Calculated properties

With PBEsol ΔSCF on r²SCAN+rVV10 geometries, we obtain for a surface Zr atom (bonded to 6 O, and to Br of the adsorbate; 1.3 Å below the adsorbate-free surface's top heavy atom) beside reacted HBr (split into Br (on Zr) and H (on O)) on bare monoclinic ZrO2(-111) (coverage 0.75 per nm²) (remark: its lab check passed, but had no case like this; its calibration, in a metal, may not carry over; other products may be lower; less sure for a transition metal in a compound) a Zr 3d5/2 BE (vs. E_vac of the adsorbate-free surface, one-point calibration to experiment) of 186.44 eV.